1. rock-salt InAs (space group Fm-3m), (001) surface, 8.5 Å film: PET-MAD-S 1.6 (machine-learned potential) surface energy per unit area 0.42 J m⁻²; vs expt.: InAs (F-43m): surface energy 0.43 J/m² (single crystal, (110) face, indentation)
2. InAu<sub>2</sub>Sc (space group No. 225), (110) facet, d<sub>slab</sub> = 4.7 Å: PBEsol surface energy per unit area 1.06 J m⁻²
3. MgFeF4 (space group Cmmm), (100) surface, 10.0 Å film: PBEsol surface energy per unit area 0.56 J m⁻²
4. rhombohedral elemental bismuth (space group No. 166), (11-20) facet, d<sub>slab</sub> = 4.6 Å: PBE surface energy per unit area 0.23 J m⁻²; vs expt.: Bi (phase not stated): mean surface energy 0.55 J/m² (523 K, approximate value)
5. Sc<sub>2</sub>CS (space group No. 156), (11-20) facet, d<sub>slab</sub> = 5.7 Å: r2SCAN (remark: doubtful: it includes the strain energy of another functional's geometry) surface energy per unit area 0.97 J m⁻²
6. Si<sub>2</sub>CGe (space group No. 8), (010) facet, d<sub>slab</sub> = 6.8 Å: PBEsol surface energy per unit area 1.20 J m⁻²
7. scandium orthoaluminate (space group No. 12), (001) facet, d<sub>slab</sub> = 12.8 Å: PBE surface energy per unit area 0.91 J m⁻²
8. rock-salt BaS (space group Fm-3m), (110) surface, 15.7 Å film: PBE+D3(BJ) (remark: doubtful: it includes the strain energy of another functional's geometry) surface energy per unit area 0.84 J m⁻²
9. GeSc2SeTe3 (space group Imm2), (100) surface, 11.4 Å film: PW91 (remark: doubtful: it includes the strain energy of another functional's geometry) surface energy per unit area 0.14 J m⁻²
10. gold (space group No. 139), (001) facet, d<sub>slab</sub> = 10.1 Å: LDA (remark: doubtful: it includes the strain energy of another functional's geometry) surface energy per unit area 1.62 J m⁻²; vs expt.: Au (Fm-3m): mean surface energy 1.4 J/m² (solid-vapor)
11. TiHfN<sub>2</sub> (space group No. 187), (11-20) facet, d<sub>slab</sub> = 6.1 Å: PBE (remark: doubtful: it includes the strain energy of another functional's geometry) surface energy per unit area 2.64 J m⁻²
12. Sn<sub>3</sub>SSe<sub>2</sub> (space group No. 164), (10-10) facet, d<sub>slab</sub> = 7.2 Å: LAK (remark: doubtful: it includes the strain energy of another functional's geometry) surface energy per unit area -0.03 J m⁻²
13. Hg5Se2Te3 (space group Imm2), (100) surface, 6.9 Å film: PET-OMat-S (machine-learned potential) surface energy per unit area 0.13 J m⁻²
14. Ga2PAs (space group P3m1), (11-20) surface, 9.8 Å film: PET-OMAD-S (machine-learned potential) surface energy per unit area 0.67 J m⁻²
15. Al<sub>2</sub>RuCo (space group No. 123), (110) facet, d<sub>slab</sub> = 4.1 Å: PBEsol surface energy per unit area 2.58 J m⁻²
16. Ni<sub>2</sub>HfSi<sub>2</sub> (space group No. 139), (100) facet, d<sub>slab</sub> = 3.8 Å: PBE surface energy per unit area 2.02 J m⁻²